{"compound": "monoclinic ZrO2", "space_group": "P21/c", "system": "V(O)–Nb(Zr) center, charge +2, spin 1/2, on the O site with 3 Zr at a mean 2.09 Å, about C1 symmetry, nucleus: Zr with 7 O at 2.05 to 2.28 Å, 3.4 Å from the atom with the most spin", "method": "DD-PBE0 on HSE06 geometries", "remark": "hardly checked against measurements for such a metal; the isotropic part lacks core polarization", "⁹¹Zr anisotropic hyperfine coupling constant b (A∥ = a + 2b) [MHz]": -0.91}